Compound & Symmetry & System & Theory & Remark & Result \\
\hline
gaseous InEtCl2 & - & name: dichloro(ethyl)indium & G0W0@ωB97X-D3(BJ)//ωB97X-D3(BJ) & - & electron binding energy of occupied level 1, numbered downward from the highest with degenerate levels taken together 10.4 eV \\
Ti & P6$_3$/mmc, No. 194 & free-standing wire, 0.87 nm across and running along [2-1-10],, temperature 300 K, axial current flow, 10 atoms in the 1D unit cell & r2SCAN & not checked against measurements; magnetic here, unlike the bulk, perhaps spuriously; functionals differ widely on its moments; a lower magnetic state may have been missed & ballistic conductance 6.12 G₀; ballistic conductance per unit cross-sectional area 0.804 ×10¹⁵ S/m²; specific ballistic conductance (G/A) divided by its bulk value 1.31; electrical conductivity normalized to the bulk value for the same constant relaxation time 1.25; relative contribution of the higher-conductance spin channel to the ballistic conductance 50 % \\
indium zinc oxide (amorphous, 1 In per 3 Zn) & - & H atom (neighbours Zn at 1.62 Å (which has 3 O), Zn at 1.66 Å (3 O); nearest O at 2.45 and 2.49 Å) at an O vacancy with one H 3.0 Å away (charge -1; as H on metal; the missing O was bonded to 1 In and 3 Zn; the metals nearest to the vacant site are Zn at 1.4 Å, Zn at 1.5 Å, In at 2.1 Å, Zn at 2.5 Å and Zn at 3.2 Å) & r2SCAN & such values missed their lab check, which had only other elements; a learned potential made the glass; it may ionize in a larger cell; metals trap two of the electrons, and in HSE06 such forms are almost never as stable as charge +1; the sign means little, as η is near 1 & ²H quadrupole coupling constant C_Q 0.054 MHz; quadrupole asymmetry parameter η 0.96 \\
diamond-cubic Ge & Fd-3m, No. 227 & Mn interstitial (Mn$_{i}$), at the measured lattice, charge +1, spin 2, about C3v symmetry, nucleus: Ge with 4 Ge at 2.43 to 2.44 Å, 5.02 Å from the atom with the most spin, mean of 3 alike & DD-PBE0 on HSE06 geometries & the isotropic part lacks core polarization & isotropic hyperfine coupling A$_{iso}$ of the ⁷³Ge nucleus -1.79 MHz; anisotropic ⁷³Ge hyperfine coupling constant b (A∥ = a + 2b) -0.29 MHz \\
ordered Hf$_{0.5}$Zr$_{0.5}$O$_2$ & Pc, No. 7 & Sc-Sc pair (ScHf–ScHf), polar orthorhombic phase, Hf and Zr in alternate (001) planes, charge -1, spin 1/2, about C1 symmetry, nucleus: O with 1 Sc at 2.06 Å, 1 Zr at 2.11 Å and 1 Hf at 2.16 Å, 2.63 Å from the atom with the most spin & DD-PBE0 on HSE06 geometries & this charge is never the stable one & ¹⁷O isotropic hyperfine coupling constant -13.2 MHz; anisotropic part b of the ¹⁷O hyperfine interaction (A∥ = a$_{iso}$ + 2b) -13.2 MHz; ¹⁷O nuclear quadrupole coupling e²Qq/h 1.68 MHz; net spin within the atom's Voronoi cell 0.077 electrons \\
protolytic elimination of HF from Ti(NH$_2$)$_3$F + NH$_3$ to form Ti(NH$_2$)$_4$ in the gas phase & - & - & ωB97X-D3(BJ) & - & S(products) − S(reactants) at 298 K and 1 bar 0.7 J/(mol K); ΣZPE(products) − ΣZPE(reactants) -8.1 kJ mol⁻¹ \\
ZrSi$_2$ & Cmcm, No. 63 & O interstitial (O$_{i}$), O at its preferred site, with 1 Si and 1 Zr in its coordination shell & r2SCAN & rough, from a coarse k-mesh & relaxation volume 12.5 Å³ \\
aqueous cleavage of the Ti-N bond of Ti(OOH)(OH)2-NHTi(OH)3 (a cluster model of titanium nitride in peroxide) by acid hydrolysis with H3O⁺ & - & 3 additional explicit water molecules, 1 M etchant, hydrolysis & PBE0-D3(BJ)/SMD//B3LYP-D4 & this method missed its lab check; the metal has fewer neighbors than in many solids, so may react far more easily than its film; the metal may hold too few waters; ωB97M-V's barriers on metals are below measured ones; forms with a further bridge, which can be much lower, were left out & maximum Gibbs energy rise from the reactants or any minimum to a later transition state at 25 °C 21.7 kJ mol⁻¹; log10(k$_{Eyring}$/s⁻¹) per bond at 25 °C with 1 mol/L etchant 9.0 \\
Ga$_2$O$_3$ (amorphous) & - & Ga atom (bonded to 5 O at 1.87 to 1.99 Å), defect-free quenched configuration #5 & r2SCAN & such values missed their lab check; a learned potential made the glass & nuclear quadrupole coupling constant C_Q of ⁷¹Ga -7.8 MHz; quadrupole asymmetry parameter η 0.24 \\
indium gallium oxide (amorphous, 1 In per 2 Ga) & - & O atom (neighbours Ga at 1.75 Å (which has 3 O), In at 2.15 Å (5 O), In at 2.26 Å (7 O); 2.79 Å from the defect) at an O vacancy (charge +2; the missing O was bonded to 2 Ga; nearest metals Ga at 2.2 Å, Ga at 2.7 Å, Ga at 2.9 Å, In at 3.4 Å and In at 3.5 Å), 1 eV line broadening, absolute energy scale set by the measured peak of ZnO & r²SCAN with half a core hole & such values missed their lab check; a learned potential made the glass & oxygen K-edge absorption peak energy (5th of 5 peaks) 546.1 eV \\
NH$_2$- and H-passivated Si(100)-2×1 (one of each per dimer, NH$_2$ lining one side of the row and H the other) & - & F atom (bonded to Si of the surface; one of 2 alike) of reacted XeF2 (split into Xe (with no bond to the surface) and 2 × F (on Si)), 0.85 nm⁻² coverage & r²SCAN+rVV10 & other products may be lower & distance from adsorbate F to the bonded surface Si atom 1.61 angstrom; vertical position with respect to the top non-H surface atom prior to adsorption -0.1 angstrom \\
rutile TiO2 & P42/mnm & Al on Ti's site next to interstitial H, charge 0, C1 symmetry, atom: the defect's H, with 1 O and 1 Ti as neighbours & r2SCAN & the perfect host has unstable modes in r2SCAN & maximum eigenvalue of the atom's 3×3 on-site Hessian block (all other atoms frozen) 44.1 eV/Å²; second-largest eigenvalue of the single-atom Hessian (all other atoms frozen) 4.03 eV/Å²; on-site IFC (softest axis, other atoms fixed) 2.09 eV/Å²; harmonic zero-point energy difference (H minus D) 93 meV \\
Rh at the Σ11 (332) symmetric tilt grain boundary about [1-10] in bcc Mo & - & solute coverage of one atom per 0.93 nm² & PBEsol & the same calculation in r2SCAN missed its lab check & E$_{seg}$ at the most favorable segregation site, relative to a substitutional site in bulk Mo (negative if bound) -1.52 eV \\
C-type Y$_2$O$_3$ & - & Sn at the Y position (SnY), Y site, CN = 6 (O), d$_{avg}$ = 2.28 Å, M = 0 μB (q = -1), 1 μB (q = -2) & DD-r²SCAN & one charge is never the lowest (negative U) & transition level ε(2-/-) measured from the VBM 6.10 eV; transition level ε(2-/-) measured down from the CBM 0.72 eV \\
a-InGaZnO (In:Ga:Zn = 2:1:2) & - & O atom (bonded to 1 In, 1 Ga and 1 Zn; 3.73 Å from the defect) at an O vacancy holding one H (charge +1; as H on metal; the missing O was bonded to 1 Ga and 3 Zn; nearest metals Zn at 2.0 Å, Zn at 2.2 Å, Ga at 2.3 Å, Zn at 2.7 Å and Zn at 3.3 Å) & LAK on r²SCAN geometries & such values missed their lab check; a learned potential made the glass & ¹⁷O QCC (C_Q) 5.18 MHz \\
orthorhombic Hf0.5Zr0.5O2(100) on amorphous SiO2 & - & Si atom (bonded to 4 O at 1.58 to 1.69 Å; 2.6 Å from the defect's centre; 0.9 Å into the amorphous SiO2 from the interface) at an O vacancy (charge +2; 0.4 Å into the orthorhombic Hf0.5Zr0.5O2 from the interface) in a stack & r²SCAN ΔSCF on HSE06 geometries & atoms' shifts narrowly missed their lab check; one small model of the interface; the alloy is an ordered stand-in; the frozen core made Si's shifts 12% too large in test molecules & Si 2p CLS vs. mean BE inside defect-free a-SiO$_2$ 0.64 eV \\
CH4 adsorbed on bare Nb(110) & - & coverage 0.81 per nm², intact & vdW-DF2 & the same calculation in r2SCAN+rVV10 missed its lab check & E$_{ad}$ (negative values indicate attraction to the surface) -0.11 eV \\
indium gallium oxide (amorphous, 1 In per 1 Ga) & - & O atom (bonded to 2 In and 2 Ga; 3.53 Å from the defect) at two interstitial H from a split H2 (charge 0; as one H on metal and a hydroxyl; the metals nearest to either H are In at 1.8 Å, Ga at 2.3 Å, In at 2.7 Å, In at 2.7 Å and In at 2.8 Å) & HSE06 on r²SCAN geometries & such values missed their lab check; a learned potential made the glass & ¹⁷O QCC (C_Q) 3.05 MHz \\
SiH$_4$(ads) → SiH$_3$(ads) + H(ads) on NbSi$_2$(10-12) (Si termination, Cl precoverage 9.1 nm⁻²) & - & 1.53 nm² surface supercell & harmonic transition-state theory on optB88-vdW//rev-vdW-DF2 & the same calculation in rev-vdW-DF2 missed its lab check on clean surfaces' barriers; the surface itself rearranges; an adsorbed state may be short-lived; the layer has a lower arrangement that the search missed; the layer rearranges into a higher form than its reference, and a lower one may exist; the search may have missed a lower arrangement of the layer; may include a further rebuilding of the surface; the barrier may be far too high, as the top wasn't joined to the reactant; no saddle, as the path falls straight to the products & log10(k$_1$/s⁻¹), forward step, T = 200 °C 3.2; log10(k$_1$/s⁻¹), forward step, T = 300 °C 4.4; log10(k$_1$/s⁻¹), forward step, T = 400 °C 5.2 \\
hydroxyl-covered monoclinic ZrO$_2$(-111) with a bridging OH density of 4.5 × 10¹⁴ cm⁻² & - & surface Zr atom (bonded to 6 O, and to F of the adsorbate; 1.6 Å below the adsorbate-free surface's top heavy atom) beside intact adsorbed BF3, 0.75 nm⁻² coverage & HSE06 ΔSCF on r²SCAN+rVV10 geometries & its lab check passed, but had no case like this; a bond of the surface opens; less sure for a transition metal in a compound & binding energy offset of the zirconium 3d5/2 photoemission peak from the substrate's own peak 0.28 eV \\
thermal ALD of Ir on Ir(100) from Ir(EtCp)(chd), then H2O & - & doses: 10 Pa for 2 s then 100 Pa for 10 s, with 5 s purges, chd: 1,3-cyclohexadiene & a mean-field microkinetic model on rev-vdW-DF2 (worse than guessing on published processes) & this model missed its lab check; the model has no sink for the precursor's carbon, so any that stays limits growth; no sign that the precursor is stable; rests on which adsorbates are assumed to crowd each other; the precursor may go on decomposing, so the real window may end far lower; the film may be impure & upper edge of the ALD window within the scanned range of 50 to 400 °C 400 °C \\
2H-AlN & - & S-B pair (SN–BAl), charge 0, spin 1/2, about Cs symmetry, nucleus: B with 3 N at 1.60 to 1.61 Å, part of the defect and with the most spin & PBEsol on HSE06 geometries & this charge is never the stable one & a$_{iso}$(¹¹B) 72.1 MHz; dipolar hyperfine coupling T of ¹¹B (A∥ = a$_{iso}$ + 2T) 29.3 MHz; ¹¹B nuclear quadrupole coupling eQV_zz/h 0.27 MHz; net spin within the atom's Voronoi cell 0.414 electrons \\
shorted MFM stack of RuAl(110)/o-Hf$_{0.5}$Zr$_{0.5}$O$_2$(001) (Pca21)/RuAl(110) & - & 8 cation planes thick, ordered alloy, CsCl-type RuAl strained to fit the film, abrupt single-domain model, polarization counted from cubic fluorite, with 1 O removed for each outermost cation at its top interface, at the top electrode & TASK on r²SCAN+rVV10 geometries & the same calculation in r2SCAN+rVV10 missed its lab check; includes any change in the interface's bonding & ΔΦ$_B$ for electrons (P away from electrode − P toward electrode) 1.38 eV \\
AlCpCl2 adsorbed on Al/Ru-terminated RuAl(110) & - & - & r²SCAN+rVV10//rev-vdW-DF2 & the same calculation in rev-vdW-DF2 missed its lab check on binding energies; an adsorbate's ring lies on the surface, and has nearly left its metal; the slab's lower magnetic state isn't used & harmonic free energy of adsorption at 10 Pa and 200 °C -2.27 eV; harmonic free energy of adsorption at 10 Pa and 300 °C -1.96 eV; harmonic free energy of adsorption at 10 Pa and 400 °C -1.66 eV \\
Rh(CH$_2$CHCH$_2$)$_3$ on the (111) surface of rhodium precovered with 10.2 oxygen atoms per nm² & - & 1.57 nm² surface supercell & RPBE//rev-vdW-DF2 & the same calculation in rev-vdW-DF2 missed its lab check on clean surfaces; an adsorbed state may be short-lived & adsorption energy, with more negative values meaning stronger binding 0.26 eV \\
Si dangling bond (backed by three C) with added OH near the interface of Al2O3 on 4H-SiC(0001) & - & 0.9 Å deep in 4H-SiC, interface 1, Si-face (0001) 4H-SiC/Al$_2$O$_3$ & r2SCAN & one site in one model; the passivant also bonds to other atoms; its depth differs with its charge; this method missed its lab check & r(O-H) at charge 0 0.982 angstrom; harmonic wavenumber of the O-H stretching vibration for charge state 0 3392 cm⁻¹; anharmonic ν(O-H), q = 0 3124 cm⁻¹; harmonic O–D stretching frequency, charge state 0 2469 cm⁻¹; ν$_{anh}$(O-D), charge 0 2328 cm⁻¹ \\
RhSi & Pnma & Cu migration by the vacancy mechanism, on Rh's site, paired with a vacancy of Rh, axes b < a < c, rich limits set by the pure elements or spontaneous vacancies, ignoring other compounds & RPBE on r²SCAN geometries & the same calculation in r2SCAN missed its lab check; an upper bound; diffusion in real samples may be far faster & E$_a$ for diffusion, equilibrium c$_v$, Rh-rich 5.08 eV; E$_a$ for diffusion, equilibrium c$_v$, Si-rich 3.50 eV \\
MFM capacitor at V = 0 (film: Pca21 ZrO$_2$ (001), both electrodes: W (110)) & - & 8 cation planes thick, bcc W strained to fit the film, abrupt single-domain model, polarization counted from cubic fluorite, with 1/2 O removed and 1/2 F added for each outermost cation at its top interface, polarized toward the top interface, planes counted from the interface that the polarization points away from & r²SCAN+rVV10 & not checked against measurements & DOS at the Fermi level in cation layer 1 0.095 per eV per cation; DOS at the Fermi level in cation layer 2 0.0056 per eV per cation; DOS at the Fermi level in cation layer 3 0.00027 per eV per cation; DOS at the Fermi level in cation layer 4 2.2e-05 per eV per cation; DOS at the Fermi level in cation layer 5 6.4e-05 per eV per cation; DOS at the Fermi level in cation layer 6 0.00056 per eV per cation \\
breakup of surface-bound SiBrCl$_2$ into an adsorbed SiBrCl fragment and one chlorine adatom on the scandium/silicon-terminated (010) face of ScSi (c the shortest axis, b the longest) & - & - & RPBE//rev-vdW-DF2 & the barrier may be too low, as DFT didn't follow the whole path & energy barrier for the surface reaction from the adsorbed initial state 0.09 eV \\
Re & P6$_3$/mmc, No. 194 & free-standing wire, 0.77 nm across and running along [10-10],, 15 atoms per unit cell & r2SCAN & - & average change in bond distances from the unrelaxed bulk cut to the optimized geometry -3.1 %; maximum internuclear distance across the wire 6.6 angstrom \\
splitting of surface-bound HCl into adsorbed chlorine and hydrogen atoms on Al-terminated Ni$_2$Al$_3$(10-11) & - & - & optB88-vdW//rev-vdW-DF2 & not checked against measurements & energy change of the surface reaction, each species adsorbed on its own -2.33 eV \\
CuSbP$_2$Se$_6$ monolayer with the CuInP$_2$S$_6$ prototype structure & - & P↑, relaxed from a polar initial configuration & PBEsol & not checked against measurements; another form is lower than the polar one & calculated bandgap 1.06 eV \\